At the MS-PBEl level, ZrMnIr (Imma) shows a density of electronic states g(E) within roughly 0.2 eV on either side of the Fermi level of 0.860 states/eV per atom and a largest local magnetic moment (spin contribution) of 2.742 Bohr magnetons.
At the evGW@r²SCAN level, chalcopyrite magnesium germanium diarsenide shows a computed direct band gap of 1.891 eV.
According to r²SCAN+rVV10, Ni₃P₂ (P4̄m2, no. 115) (+2% uniaxial strain along [100]) has a V/N of 12.0 Å^3/atom.
According to MACE-MPA-0 (machine-learned potential), TiFeRhGe (F4̄3m, no. 216) (on the lattice of MnFeRhGe) has an isotropic shear modulus μ (Hill approximation) of 69.40 GPa, a VRH-averaged elastic modulus E of 190.9 GPa, an elastic stiffness c11 of 312.2 GPa, an elastic stiffness c12 of 226.5 GPa, an elastic stiffness c44 of 95.82 GPa and a polycrystalline Poisson's ratio ν (Hill average) of 0.375.
According to PBEsol0, GaAl6P4As3 (R3m) has a computed direct band gap of 3.195 eV.
At the HISS level, MnCoSn (I4mm, no. 107) (remark: doubtful) shows a bulk modulus B of 86 GPa.
According to DFT (PBEsol), BaSrAu₂Si₂ (P6̄m2, no. 187) has a V/N of 25.0 Å^3/atom.
According to BLYP, CoCd (P6/mmm, no. 191) (spins parallel) has a net spin moment of 0.66 μB per atom.
At the DFT-LDA level, Sr₃HfFe₂O₉ (P4/mmm, no. 123) shows a net spin moment of 0.45 μB per atom.
At the r2SCAN meta-GGA level, Mg4SnSe5 (R-3m) (+1.12% shear strain between [0001] and [11-20]) shows a computed direct band gap of 1.886 eV.
At the WC level, La2PtNi3 (R-3m) shows an E_form of -0.50 eV/atom.
According to TASK, RuO₄ (ruthenium(VIII) oxide) (C2/c, no. 15) (at 1 GPa) (remark: doubtful) has a reciprocal of the direction-averaged inverse hole effective mass of 4.733 mₑ.